DFT results

We ran r2SCAN+D3(BJ) on a two-dimensional (2D) nanosheet of monoclinic Sn4GeS4Se6 in #8 (1 layer) and found that its average electron effective mass is 0.37 m_0. When a two-dimensional (2D) nanosheet of monoclinic Sn3MgO4 in #12 (2 layers) is calculated with r²SCAN, the average electron effective mass is 0.88 m_0.